{"formula": "N(ads) on the (Al,Ir)-terminated (110) face of IrAl", "case": "weakest-bound of 3 N_ads per cell (5.9 nm⁻²), lowest-energy site, the rest coadsorbed", "xc": "rev-vdW-DF2", "remark": "the layer reconstructs the surface, and other reconstructions may be lower; metastable, as a structure with two adatoms bonded lies lower", "vibrational frequency of N in the fixed host (lowest of three modes) [cm⁻¹]": 334, "vibrational frequency of N in the fixed host (middle of three modes) [cm⁻¹]": 418, "vibrational frequency of N in the fixed host (highest of three modes) [cm⁻¹]": 550}
{"formula": "WSe2", "case": "recoiling Se atom, 2H polytype, bonded to 3 W, 150-atom cell at 0 K, at r2SCAN+rVV10's lattice, kicked along [0.8 -1 0.2 -0.14], 60° from pointing at a bonded neighbour, on a line that passes 1.5 Å from the Se atom 3.0 Å ahead, one trajectory after a recoil of 15.7 eV", "xc": "r²SCAN molecular dynamics", "number of vacant Se sites left": 1, "number of vacant W sites left": 0.00, "number of atoms left out of place (interstitial, shifted or on another element's site)": 1, "number of atoms that took a like atom's site": 0.00, "final distance of the struck atom from its site [Å]": 5.0}
{"formula": "reaction Ir(C2H4)2(Cp)* → Ir(cyclo[CCHCHCHCH])(C2H4)2* + H* on Ir(211)", "xc": "r²SCAN+rVV10//rev-vdW-DF2", "remark": "the same calculation in rev-vdW-DF2 missed its lab check; an adsorbate's ring lies on the surface, and has nearly left its metal; the barrier may be far too high, as the path may not begin at the reactant's lowest pose; it probably has a faster way to split", "activation barrier from the adsorbed reactant [eV]": 1.07}
{"formula": "1L PbSnSSe (SnS-type, top Sn/Se, bottom Pb/S)", "case": "structure relaxed starting from a polar configuration", "xc": "r²SCAN+rVV10", "remark": "not checked against measurements", "lattice constant along the armchair axis [Å]": 4.283, "lattice constant along the zigzag axis [Å]": 4.217, "thickness between its outer atomic planes [Å]": 2.85, "polar displacement of the metals along the armchair axis [Å]": 0.185, "in-plane 2D polarization [pC/m]": 159, "electrostatic potential step (vacuum above minus below) [V]": -0.791}